Within a mean-field microkinetic model on rev-vdW-DF2 (worse than guessing on published processes), thermal ALD of HfSi on Si-terminated HfSi(210) (axes b < c < a) from Hf(N(CH3)2)3Cp, then SiH4 (doses: 10 Pa for 2 s then 100 Pa for 10 s, with 5 s purges) (remark: this model missed its lab check; the model has no sink for the precursor's carbon, so any that stays limits growth; no growth of HfSi, with solid SiC favoured; that may be false, as this functional puts deposition too far uphill) is found to have a net areal density of Hf atoms added per cycle at 400 °C of 0.00 atoms/nm² and a net areal density of Si atoms added per cycle at 400 °C of 0.00 atoms/nm².
Within r2SCAN on HSE06 geometries, a defect pair of a B-on-C substitution and a Cl-on-C substitution in 4H-SiC (4H polytype, charge +1, spin 1/2, on the hexagonal site of C and the quasi-cubic site of C, about Cs symmetry, nucleus: B with 4 Si at 1.85 to 1.94 Å, part of the defect, 5.39 Å from the atom with the most spin) (remark: in a test radical the isotropic part was over 25% off the all-electron value) is found to have an a_iso(¹¹B) of 0.00 MHz and a ¹¹B anisotropic hyperfine constant b (A∥ = a + 2b) of 0.13 MHz.
the gas-phase ion-pair formation e⁻ + LaH(tBu)2 → LaH(tBu)⁺ (rearranged) + tBu⁻ + e⁻ was studied in PBE0-D3(BJ)//ωB97X-D3(BJ) (remark: not checked against measurements), where its thermochemical threshold Eth(0 K) equals 7.36 eV.
Within GGA-PBEsol, Ga solute substituting for Nb at the 71° mixed dislocation with Burgers vector 1/2⟨111⟩ in Nb (No. 229) (b = 1/2⟨111⟩, ξ ∥ ⟨111⟩, (110) glide plane, defect repeated periodically every 8.5 Å along the line) is found to have a nearest-neighbor distance of Ga at the dislocation core of 2.59 Å, a Loewdin partial charge of the gallium atom at the dislocation core of -0.77 e, a separation between the most favourable binding site and the centre of the dislocation core of 1.5 Å and a ΔV/V (Voronoi) of its most favorable site in the clean core of -4.1 %.